Calculated properties

Compound  System  Method  Remark  Excess specific resistance relative to the clean boundary [fΩ m²]  Specific resistance [fΩ m²]  Mean electron reflectance [%]  G/A (Landauer) [×10¹⁵ S/m²]
substitutional Cl on Al sites at the Σ3 (112)[11̄0] STGB in CsCl-structured NiAl  1.24 solute atoms per nm²  r²SCAN + Landauer transport  this method missed its lab check on pure metals' clean boundaries; may not be converged  0.151  0.442  31.6  0.7158